When KGeNbO5 (Pna21) is calculated with r2SCAN+rVV10, the density is 3.85 g/cm³, the energy above competing phases is 37 meV/atom and the cohesive energy is 5.70 eV/atom.
We ran DFT-r2SCAN on SnCu3 (I4/mmm) and found that its density is 9.17 g/cm³, its energy above competing phases is 68 meV/atom, its cohesive energy is 3.67 eV/atom and its states at Fermi level is 0.22 per eV per atom. In the lab, SnCu3 (phase not stated) shows a density of 8.9 g/cm³ (298 K).
When Li3PS4 (I-42m) is calculated with DFT-r2SCAN, the density is 1.91 g/cm³, the energy above competing phases is 10 meV/atom and the cohesive energy is 3.56 eV/atom.
We ran DFT-r2SCAN on PtNiFe (Imm2) and found that its density is 13.39 g/cm³, its energy above competing phases is 46 meV/atom, its cohesive energy is 5.23 eV/atom and its states at Fermi level is 0.53 per eV per atom.